DFT results

Crystal	Space group	Functional	Bandwidth of hyperbolic dispersion [eV]	Mean imaginary part of the interband dielectric function from 800 to 2500 nm
SrPt3As	P4mm	r2SCAN	0.00	31
Au2SnSb	P4/mmm	r2SCAN	0.00	31